## gaseous Mo(CO)4(CNMe), name: tetracarbonyl(methyl isocyanide)molybdenum
G0W0@ωB97X-D3(BJ)//ωB97X-D3(BJ) results
remark: not checked against measurements
binding energy of the occupied level numbered 19 from the HOMO, degenerate sets counted once: 34.1 eV

## gaseous CoMe2, name: dimethylcobalt
G0W0@ωB97X-D3(BJ)//ωB97X-D3(BJ) results
remark: not checked against measurements
binding energy of the occupied level numbered 19 from the HOMO, degenerate sets counted once: 21.4 eV

## gaseous Ru(PhEt)(chd), name: (1,3-cyclohexadiene)(ethylbenzene)ruthenium
G0W0@ωB97X-D3(BJ)//ωB97X-D3(BJ) results
remark: not checked against measurements
binding energy of the occupied level numbered 19 from the HOMO, degenerate sets counted once: 15.9 eV
binding energy of the occupied level numbered 20 from the HOMO, degenerate sets counted once: 16.3 eV
binding energy of the occupied level numbered 21 from the HOMO, degenerate sets counted once: 17.4 eV
binding energy of the occupied level numbered 22 from the HOMO, degenerate sets counted once: 18.8 eV
binding energy of the occupied level numbered 23 from the HOMO, degenerate sets counted once: 19.2 eV
binding energy of the occupied level numbered 24 from the HOMO, degenerate sets counted once: 19.9 eV

## gaseous Sn(NEtMe)3, name: tris(ethylmethylamido)tin
G0W0@ωB97X-D3(BJ)//ωB97X-D3(BJ) results
remark: not checked against measurements
binding energy of the occupied level numbered 19 from the HOMO, degenerate sets counted once: 15.6 eV
binding energy of the occupied level numbered 20 from the HOMO, degenerate sets counted once: 16.0 eV
binding energy of the occupied level numbered 21 from the HOMO, degenerate sets counted once: 16.6 eV
binding energy of the occupied level numbered 22 from the HOMO, degenerate sets counted once: 19.0 eV
binding energy of the occupied level numbered 23 from the HOMO, degenerate sets counted once: 19.4 eV
binding energy of the occupied level numbered 24 from the HOMO, degenerate sets counted once: 21.3 eV

## gaseous SiMe(OEt)2, name: diethoxo(methyl)silicon
G0W0@ωB97X-D3(BJ)//ωB97X-D3(BJ) results
remark: not checked against measurements
binding energy of the occupied level numbered 19 from the HOMO, degenerate sets counted once: 17.8 eV
binding energy of the occupied level numbered 20 from the HOMO, degenerate sets counted once: 20.5 eV
binding energy of the occupied level numbered 21 from the HOMO, degenerate sets counted once: 22.5 eV
binding energy of the occupied level numbered 22 from the HOMO, degenerate sets counted once: 24.2 eV
binding energy of the occupied level numbered 23 from the HOMO, degenerate sets counted once: 30.8 eV
binding energy of the occupied level numbered 24 from the HOMO, degenerate sets counted once: 31.3 eV

## gaseous PtMe(cod), name: (1,5-cyclooctadiene)(methyl)platinum
G0W0@ωB97X-D3(BJ)//ωB97X-D3(BJ) results
remark: not checked against measurements
binding energy of the occupied level numbered 19 from the HOMO, degenerate sets counted once: 15.8 eV
binding energy of the occupied level numbered 20 from the HOMO, degenerate sets counted once: 16.8 eV
binding energy of the occupied level numbered 21 from the HOMO, degenerate sets counted once: 17.6 eV
binding energy of the occupied level numbered 22 from the HOMO, degenerate sets counted once: 18.4 eV
binding energy of the occupied level numbered 23 from the HOMO, degenerate sets counted once: 19.9 eV
binding energy of the occupied level numbered 24 from the HOMO, degenerate sets counted once: 20.5 eV

## gaseous Ti(C5Me5)(OMe)3, name: trimethoxo(pentamethylcyclopentadienyl)titanium
G0W0@ωB97X-D3(BJ)//ωB97X-D3(BJ) results
remark: not checked against measurements
binding energy of the occupied level numbered 19 from the HOMO, degenerate sets counted once: 15.3 eV
binding energy of the occupied level numbered 20 from the HOMO, degenerate sets counted once: 15.5 eV
binding energy of the occupied level numbered 21 from the HOMO, degenerate sets counted once: 16.9 eV
binding energy of the occupied level numbered 22 from the HOMO, degenerate sets counted once: 20.0 eV
binding energy of the occupied level numbered 23 from the HOMO, degenerate sets counted once: 21.2 eV
binding energy of the occupied level numbered 24 from the HOMO, degenerate sets counted once: 21.5 eV

## gaseous NiCpF, name: (cyclopentadienyl)fluoronickel
G0W0@ωB97X-D3(BJ)//ωB97X-D3(BJ) results
remark: not checked against measurements
binding energy of the occupied level numbered 19 from the HOMO, degenerate sets counted once: 18.8 eV
binding energy of the occupied level numbered 20 from the HOMO, degenerate sets counted once: 23.4 eV
binding energy of the occupied level numbered 21 from the HOMO, degenerate sets counted once: 28.0 eV
binding energy of the occupied level numbered 22 from the HOMO, degenerate sets counted once: 33.7 eV

## gaseous Sc(MeCp)3, name: tris(methylcyclopentadienyl)scandium
G0W0@ωB97X-D3(BJ)//ωB97X-D3(BJ) results
remark: not checked against measurements
binding energy of the occupied level numbered 19 from the HOMO, degenerate sets counted once: 22.1 eV
binding energy of the occupied level numbered 20 from the HOMO, degenerate sets counted once: 23.6 eV
binding energy of the occupied level numbered 21 from the HOMO, degenerate sets counted once: 26.5 eV
binding energy of the occupied level numbered 22 from the HOMO, degenerate sets counted once: 37.7 eV

## gaseous Co(CO)2(NO)(NCMe), name: (acetonitrile)dicarbonyl(nitrosyl)cobalt
G0W0@ωB97X-D3(BJ)//ωB97X-D3(BJ) results
remark: not checked against measurements; spin-contaminated
binding energy of the occupied level numbered 19 from the HOMO, degenerate sets counted once: 16.9 eV
binding energy of the occupied level numbered 20 from the HOMO, degenerate sets counted once: 18.3 eV
binding energy of the occupied level numbered 21 from the HOMO, degenerate sets counted once: 18.7 eV
binding energy of the occupied level numbered 22 from the HOMO, degenerate sets counted once: 18.9 eV
binding energy of the occupied level numbered 23 from the HOMO, degenerate sets counted once: 19.8 eV
binding energy of the occupied level numbered 24 from the HOMO, degenerate sets counted once: 21.4 eV

## gaseous W(CO)4(PF3), name: tetracarbonyl(trifluorophosphine)tungsten
G0W0@ωB97X-D3(BJ)//ωB97X-D3(BJ) results
remark: not checked against measurements
binding energy of the occupied level numbered 19 from the HOMO, degenerate sets counted once: 22.5 eV
binding energy of the occupied level numbered 20 from the HOMO, degenerate sets counted once: 33.7 eV
binding energy of the occupied level numbered 21 from the HOMO, degenerate sets counted once: 34.8 eV
binding energy of the occupied level numbered 22 from the HOMO, degenerate sets counted once: 38.3 eV
binding energy of the occupied level numbered 23 from the HOMO, degenerate sets counted once: 39.8 eV

## gaseous W(O)Et4, name: tetraethyloxotungsten
G0W0@ωB97X-D3(BJ)//ωB97X-D3(BJ) results
remark: not checked against measurements
binding energy of the occupied level numbered 19 from the HOMO, degenerate sets counted once: 19.4 eV
binding energy of the occupied level numbered 20 from the HOMO, degenerate sets counted once: 20.1 eV
binding energy of the occupied level numbered 21 from the HOMO, degenerate sets counted once: 23.7 eV
binding energy of the occupied level numbered 22 from the HOMO, degenerate sets counted once: 24.1 eV
binding energy of the occupied level numbered 23 from the HOMO, degenerate sets counted once: 27.3 eV

## gaseous ZrCl3(NMe2), name: trichloro(dimethylamido)zirconium
G0W0@ωB97X-D3(BJ)//ωB97X-D3(BJ) results
remark: not checked against measurements
binding energy of the occupied level numbered 19 from the HOMO, degenerate sets counted once: 38.1 eV

## gaseous SiF3(dmp), name: (3-dimethylaminopropyl)trifluorosilane
G0W0@ωB97X-D3(BJ)//ωB97X-D3(BJ) results
binding energy of the occupied level numbered 19 from the HOMO, degenerate sets counted once: 17.3 eV
binding energy of the occupied level numbered 20 from the HOMO, degenerate sets counted once: 17.8 eV
binding energy of the occupied level numbered 21 from the HOMO, degenerate sets counted once: 18.7 eV
binding energy of the occupied level numbered 22 from the HOMO, degenerate sets counted once: 19.6 eV

## gaseous Co(CO)2(NO)(thf), name: dicarbonyl(nitrosyl)(tetrahydrofuran)cobalt
G0W0@ωB97X-D3(BJ)//ωB97X-D3(BJ) results
remark: not checked against measurements; spin-contaminated
binding energy of the occupied level numbered 19 from the HOMO, degenerate sets counted once: 15.2 eV
binding energy of the occupied level numbered 20 from the HOMO, degenerate sets counted once: 15.3 eV
binding energy of the occupied level numbered 21 from the HOMO, degenerate sets counted once: 15.5 eV
binding energy of the occupied level numbered 22 from the HOMO, degenerate sets counted once: 15.8 eV
binding energy of the occupied level numbered 23 from the HOMO, degenerate sets counted once: 15.9 eV
binding energy of the occupied level numbered 24 from the HOMO, degenerate sets counted once: 16.3 eV

## gaseous MoO2(acac), name: (acetylacetonato)dioxomolybdenum
G0W0@ωB97X-D3(BJ)//ωB97X-D3(BJ) results
remark: not checked against measurements
binding energy of the occupied level numbered 19 from the HOMO, degenerate sets counted once: 15.8 eV
binding energy of the occupied level numbered 20 from the HOMO, degenerate sets counted once: 16.2 eV
binding energy of the occupied level numbered 21 from the HOMO, degenerate sets counted once: 17.3 eV
binding energy of the occupied level numbered 22 from the HOMO, degenerate sets counted once: 17.8 eV
binding energy of the occupied level numbered 23 from the HOMO, degenerate sets counted once: 18.9 eV
binding energy of the occupied level numbered 24 from the HOMO, degenerate sets counted once: 20.4 eV